Calculated properties

r²SCAN run on Gd2ZnO4 (space group C2/m), Ag substituting for Zn, 1 in 4 finished: total spin moment per cell = 57 Bohr magnetons, largest on-site spin moment = 6.918 Bohr magnetons
HISS run on ordered Sr0.75Ca0.25FeO3 (space group No. 38), neutral V_Sr (site 3 of 3), 40 atoms per supercell (remark: doubtful) finished: total spin moment per cell = 30 Bohr magnetons
GGA-PBEsol run on ordered Mg0.375Hg0.125Zn0.5Te (space group No. 156), Cu_Zn (site 1 of 4), substituted fraction x = 1/12 (remark: doubtful) finished: total spin moment per cell = 0.331 Bohr magnetons, largest on-site spin moment = 0.069 Bohr magnetons
GGA-PBEsol run on AuNa3K2O4 (space group No. 12), Ca_K, substituted fraction x = 1/6 (remark: doubtful: the moment doesn't fit the electron count, so bands are partly filled on this k-mesh) finished: total spin moment per cell = 0.563 Bohr magnetons, largest on-site spin moment = 0.102 Bohr magnetons
GGA-PBEsol run on HfBa4O6 (space group No. 167), La_Ba (6-fold site), substituted fraction x = 1/16 (remark: doubtful) finished: total spin moment per cell = 1 Bohr magnetons
LDA run on ordered Mg0.4Cd0.2Zn0.4Se (space group No. 119), neutral V_Mg, 30 atoms per supercell finished: total spin moment per cell = 0.003 Bohr magnetons, largest on-site spin moment = 0.082 Bohr magnetons
LDA run on AlBAs2 (space group No. 1), S_As (site 6 of 6), substituted fraction x = 1/24 finished: total spin moment per cell = 0.991 Bohr magnetons, largest on-site spin moment = 0.356 Bohr magnetons
AM05 run on beta-CuCNS (space group No. 186), W_Cu, substituted fraction x = 1/8 (remark: doubtful: the moment doesn't fit the electron count, so bands are partly filled on this k-mesh) finished: total spin moment per cell = 0.787 Bohr magnetons, largest on-site spin moment = 0.367 Bohr magnetons
LAK run on scheelite-type WBaO4 (space group No. 88), In_W, substituted fraction x = 1/8 finished: total spin moment per cell = 3 Bohr magnetons, largest on-site spin moment = 0.579 Bohr magnetons
GGA-PBEsol run on SnSi2Ge3 (space group No. 4), Nb_Sn, substituted fraction x = 1/4 finished: total spin moment per cell = 0.990 Bohr magnetons, largest on-site spin moment = 0.643 Bohr magnetons
r²SCAN run on Sn7Ge7Si2 (space group P3m1), neutral Ge vacancy (site 3 of 7), 48-atom cell (remark: doubtful: the moment doesn't fit the electron count, so bands are partly filled on this k-mesh) finished: total spin moment per cell = 0.705 Bohr magnetons, largest on-site spin moment = 0.102 Bohr magnetons
r2SCAN+rVV10 run on PbPdF6 (space group No. 166), Cr_Pd, substituted fraction x = 1/4 finished: total spin moment per cell = 2 Bohr magnetons, largest on-site spin moment = 1.774 Bohr magnetons
r²SCAN run on SrBeF4 (space group P21/c), Cu substituting for Be, 1 in 8 finished: total spin moment per cell = 1 Bohr magnetons, largest on-site spin moment = 0.763 Bohr magnetons
HSE run on SnThK2Se4 (space group No. 10), neutral H_i, 32 atoms per supercell (remark: doubtful) finished: total spin moment per cell = 1 Bohr magnetons
r2SCAN+D3(BJ) run on AlGaScN3 (space group No. 186), C_N (next to 3 Al and 1 Sc), substituted fraction x = 1/18 finished: total spin moment per cell = 1 Bohr magnetons, largest on-site spin moment = 0.521 Bohr magnetons
r²SCAN run on KAs4O6Br (space group P6/mmm), Sn substituting for As, 1 in 12 finished: total spin moment per cell = 1 Bohr magnetons, largest on-site spin moment = 0.148 Bohr magnetons
GGA-PBEsol run on akimotoite (MgSiO3) (space group No. 148), Be_Si, substituted fraction x = 1/14 finished: total spin moment per cell = 2 Bohr magnetons, largest on-site spin moment = 0.394 Bohr magnetons
r2SCAN+rVV10 run on Ir3Cr (space group No. 194), neutral V_Cr, 24 atoms per supercell (remark: doubtful) finished: total spin moment per cell = 4.427 Bohr magnetons
GGA-PBEsol run on CdLiCsO2 (space group No. 12), neutral H_i, 30 atoms per supercell (remark: doubtful) finished: total spin moment per cell = 0.165 Bohr magnetons, largest on-site spin moment = 0.008 Bohr magnetons
r²SCAN run on WBa2O5 (space group No. 62), Sn_W, substituted fraction x = 1/4 finished: total spin moment per cell = 2 Bohr magnetons, largest on-site spin moment = 0.417 Bohr magnetons
LDA run on Sn3In4O12 (space group No. 1), Mg_In (site 3 of 4), substituted fraction x = 1/8 finished: total spin moment per cell = 1 Bohr magnetons, largest on-site spin moment = 0.450 Bohr magnetons
DD-r2SCANH run on CdRb2Cl2Br2 (space group No. 139), neutral V_Br, 35 atoms per supercell (remark: doubtful) finished: total spin moment per cell = 1 Bohr magnetons
rev-vdW-DF2 run on ordered Hf0.25Zr0.75S1.75Se0.25 (space group No. 156), Nb_Zr (site 1 of 3), substituted fraction x = 1/9 (remark: doubtful: the moment doesn't fit the electron count, so bands are partly filled on this k-mesh) finished: total spin moment per cell = 0.635 Bohr magnetons, largest on-site spin moment = 0.261 Bohr magnetons
HSE06+D3(BJ) run on GeS2 (space group No. 137), Bi_Ge, substituted fraction x = 1/8 (remark: doubtful) finished: total spin moment per cell = 0.500 Bohr magnetons, largest on-site spin moment = 0.106 Bohr magnetons
r²SCAN run on MnNaRb2O4 (space group No. 11), Re_Mn, substituted fraction x = 1/4 finished: total spin moment per cell = 6 Bohr magnetons, largest on-site spin moment = 1.552 Bohr magnetons
LDA run on ordered Ga0.2Al0.8As0.4Sb0.6 (space group No. 1), neutral V_Sb (next to 4 Al), 40 atoms per supercell (remark: doubtful: the moment doesn't fit the electron count, so bands are partly filled on this k-mesh) finished: total spin moment per cell = 0.816 Bohr magnetons, largest on-site spin moment = 0.353 Bohr magnetons
GGA-PBEsol run on B-Ta2O5, Ir_Ta, 25% Ir doping (remark: doubtful: the moment doesn't fit the electron count, so bands are partly filled on this k-mesh) finished: total spin moment per cell = 0.797 Bohr magnetons, largest on-site spin moment = 0.325 Bohr magnetons
r2SCAN+rVV10 run on V2Sr3O8 (space group No. 166), Sn_V, 25% Sn doping finished: total spin moment per cell = 1 Bohr magnetons
LDA+U run on YbMnSb2 (space group P4/nmm), neutral Sb vacancy (8-fold site), 32-atom cell (remark: doubtful; 4f moments left out) finished: total spin moment per cell = 0.166 Bohr magnetons, largest on-site spin moment = 4.153 Bohr magnetons
AK13 run on Ag2Te3Mo3O16 (space group C2), neutral O vacancy (site 6 of 8), 24-atom cell finished: total spin moment per cell = 2 Bohr magnetons, largest on-site spin moment = 0.956 Bohr magnetons
PBEsol+SOC run on Sr3Li4Si2N6 (space group No. 12), C_N (7-fold site), substituted fraction x = 1/18 finished: total spin moment per cell = 1 Bohr magnetons, largest on-site spin moment = 0.299 Bohr magnetons, max. abs. orbital moment on a single atom = 0.001 Bohr magnetons
r2SCAN+rVV10 run on SnGa2CdAs4 (space group No. 121), Bi_Sn, substituted fraction x = 1/5 (remark: doubtful) finished: total spin moment per cell = 0.250 Bohr magnetons, largest on-site spin moment = 0.032 Bohr magnetons